1. an isolated pair of neutral Fe and Mo atoms, lowest electronic state found, relative to the separate atoms: scalar-relativistic LDA (remark: not checked against measurements) interaction potential at an internuclear distance of 1.2 Å 27.78 eV, interaction potential at an internuclear distance of 1.3 Å 13.05 eV, interaction potential at an internuclear distance of 1.4 Å 4.475 eV, interaction potential at an internuclear distance of 1.5 Å -0.256 eV, interaction potential at an internuclear distance of 1.6 Å -2.674 eV, interaction potential at an internuclear distance of 1.8 Å -3.988 eV
2. F_Se in free-standing monolayer GaSe: hybrid DFT (HSE06) favored charge state with the Fermi energy at the gap centre 1 e, highest thermodynamically stable charge state 1 e, minimum stable defect charge q$_{min}$ -1 e
3. NiAl(110), CsCl structure type, smooth bare surface, 1×1 lateral periodicity: r2SCAN + Boltzmann transport (remark: this method missed its lab check on pure metals) drift-momentum loss fraction 1 − p on electron scattering (specular = 0) 0.204, resistivity increase due to surface scattering times film thickness, per surface, for thick films, averaged over the direction of current flow 2.82 μΩ cm nm, resistivity size-effect coefficient per surface, Δρ × t, thick-film limit, transport along [001] 2.53 μΩ cm nm, resistivity size-effect coefficient per surface, Δρ × t, thick-film limit, transport along [1$\bar{1}$0] 3.10 μΩ cm nm, 1 - p, unrelaxed (0 for a specular surface) 0.175, Δρ·d per surface, thick-film limit, p = 0 13.84 μΩ cm nm
4. HF adsorbed on bare TiC(100), coverage 0.82 per nm², intact: rev-vdW-DF2 (remark: at best metastable, as a reacted form is lower in r2SCAN+rVV10) d$_{min}$(F_ads-Ti_surf) 2.39 Å
5. bond scission in a free SiCl$_2$(OSiH$_3$) molecule to form SiCl$_2$ and SiH$_3$O: B2GP-PLYP-D3(BJ)//ωB97X-D3(BJ) (remark: not checked against measurements) bond cleavage energy at 0 K 3.92 eV
6. an O vacancy with added H near the interface of amorphous SiO2 on amorphous InGaZnO4, 0.8 Å into the amorphous InGaZnO4 from interface 1: hybrid DFT (HSE06) (remark: one site in one model; the passivant doesn't stay bonded at the defect) total spin magnetization in charge state +1 0.00 μB, shortest bond distance from the H atom, to a neighbouring O, charge state +1 0.980 Å, IAO charge of the H atom, charge state +1 0.39 e
7. 4H-SiC(0001) with 1 ML of OH atop Si, after OH-to-Cl exchange at 3.1 sites per nm², removal of one surface atom as SiCl(g), surface area of 0.98 nm² per cell: HSE06//r2SCAN+rVV10 (remark: not checked against measurements; an upper bound; on the hexagonally stacked one of this polytype's two terraces; the starting surface has a lower form) energy cost of removal at the easiest site found, with any ligands abstracted from the surface 8.91 eV
8. Ti(NH$_2$)(HF)F$_3$* → Ti(NH$_2$)F$_3$* + HF* on N/Ti-terminated TiN(100): harmonic transition-state theory on rev-vdW-DF2 (remark: this method missed its lab check on barriers; freeing the products takes more than this barrier; a reactant or product has no intact minimum) 200 °C forward rate constant, log10(k/s⁻¹) 11.0, 300 °C forward rate constant, log10(k/s⁻¹) 11.3, 400 °C forward rate constant, log10(k/s⁻¹) 11.5
9. α-quartz SiO2 (P3221), Mg on Si's site next to N on O's site, charge +2, spin 1/2, about C1 symmetry, nucleus: Mg with 4 O at 1.82 to 2.14 Å, part of the defect, 2.88 Å from the atom with the most spin: PBEsol on HSE06 geometries (remark: the sign means little, as η is near 1) e²qQ/h for ²⁵Mg 16.1 MHz
10. H$_2$O on unpassivated amorphous Al$_2$O$_3$, undissociated, 0.90 molecules/nm²: RPBE-D3//r2SCAN+rVV10 (remark: not checked against measurements; one small patch, and a learned potential made the glass; at best metastable, as a reacted form is lower in r2SCAN+rVV10) adsorption energy, negative when adsorption is favourable -1.12 eV
11. third transition state in the aqueous cleavage of the Si-H bond of Si(GeH3)2(SiH3)-H (a cluster model of SiGe) by OH⁻, 3 further explicit waters, etchant at 1 mol/L, associative path; at this point: H transfer: B3LYP-D4/C-PCM length of the Si–H bond to the leaving group 3.380 Å, imaginary frequency magnitude 696 1/cm
12. gas-phase dissociation SnCl3(NHMe) → SnCl3 + NHMe: ωB97M-V//ωB97X-D3(BJ) (remark: not checked against measurements) bond cleavage energy at 0 K 2.73 eV